Simulation summary

Calculations on migration of the In<sub>Be</sub>–V<sub>Be</sub> pair in wurtzite BeO (singly negative) with r²SCAN (remark: this method missed its lab check) yield a migration barrier (within the (0 0 1) plane) of 2.14 eV.
With r²SCAN, we obtain for migration of the Cl<sub>O</sub>–V<sub>O</sub> pair in rutile TiO<sub>2</sub> (triply positive) a migration barrier (in all three dimensions) of 1.75 eV and a top of the highest hop in which the guest moves of 0.51 eV.
Calculations on boron diffusing interstitially in zinc-blende AlAs (singly negative) with HSE06 yield a migration barrier (in all three dimensions) of 0.39 eV.
With r2SCAN on a learned potential's paths, we obtain for zinc diffusing interstitially in gahnite (Al<sub>2</sub>ZnO<sub>4</sub>) (ion charge: 2, path: the easiest) a migration barrier of 0.31 eV.
Calculations on palladium diffusing interstitially in zinc-blende ZnS (net charge 0) with r²SCAN yield a migration barrier (in all three dimensions) of 0.38 eV.
With HSE06, we obtain for Ca migration by the interstitial mechanism in GaP [F-43m] (zinc-blende, charge +2) a migration barrier (in all three dimensions) of 1.60 eV.
With HSE06, we obtain for vacancy-mediated cesium self-diffusion in CsCl-type CsI (singly negative) (remark: not checked against measurements) a migration barrier (one hop, over the shortest distance, 4.62 Å) of 0.31 eV.
With r²SCAN, we obtain for Sn migration by the vacancy mechanism in Al2O3 (θ-phase, on Al's site, paired with a vacancy of Al, charge -2) (remark: The r2SCAN search in the smaller supercell gave a path whose top lies 0.3 eV above this path's highest saddle in that same cell; this method missed its lab check) a migration barrier (along [0 1 0]) of 2.73 eV.